Q: What does diffusion Monte Carlo on cohesion (with LDA's fixed nodes) give for TeO2 (tellurium dioxide) in Fdd2?
A: The atomisation energy per atom calculated with diffusion QMC is 3.47 eV atom⁻¹.
As measured, TeO2 (P41212) has a cohesive energy of 241.8 kcal/mol, or 3.495 eV per atom.

Task: estimate the r2SCAN+rVV10 result for Rb3Mg2HgBi3 in Cmme.
Answer: density ρ 5.93 g cm⁻³, formation energy ΔE_cp relative to the most competing phases 30 meV per atom and E_coh 2.12 eV atom⁻¹